First-principles data

Calculations on the Cs2O (0001)/K3Bi (0001) interface with r2SCAN+rVV10 yield a separation work of 0.16 J/m², a minimum distance across the interface d_min of 2.66 Å and an interfacial dipole shift of -0.49 eV. Calculations on the cubic La2O3 (110)/LaOF (100) interface with r2SCAN+rVV10 yield a separation work of 1.97 J/m², a minimum distance across the interface d_min of 2.38 Å and an interfacial dipole shift of -0.39 eV.